* Cm6HfO12 [R-3], temperature: 600 K: DFT (r2SCAN) frequency below which heat is carried in 100 nm grains (50%) 49 cm-1, frequency below which heat is carried in 100 nm grains (90%) 122 cm-1
* lanthanum copper oxysulfide [P4/nmm], holes: r²SCAN with spin–orbit coupling Seebeck coefficient at 600 K (doping 1e+18 per cm³) 695 μV/K, Seebeck coefficient at 600 K (doping 1e+19 per cm³) 497 μV/K, Seebeck coefficient at 600 K (doping 1e+20 per cm³) 301 μV/K, Seebeck coefficient at 600 K (doping 1e+21 per cm³) 120 μV/K
* InAlCrF6 [C2], at 300 K: r²SCAN+U lattice thermal conductivity within one 100 nm grain (a) 0.95 W/(m K), lattice thermal conductivity within one 100 nm grain (b) 1.0 W/(m K), lattice thermal conductivity within one 100 nm grain (c) 0.45 W/(m K)
* Zn2GeSiP4 [I-4]: DFT (r2SCAN) highest mode slope 7.0 cm-1/GPa, highest mode Gruneisen parameter 1.31, least Gruneisen parameter of modes from 50 cm-1 -0.5, bulk modulus 89 GPa